## FeSi-type ruthenium monosilicide, substitutional Br impurity at the Si site (BrSi)
r²SCAN results
distance from the Br atom to its nearest neighbour, Ru (charge +1): 2.39 Å
displacement of the Br atom from the lattice site (charge +1): 0.09 Å
distance from the Br atom to its nearest neighbour, Ru (charge 0): 2.39 Å
displacement of the Br atom from the lattice site (charge 0): 0.12 Å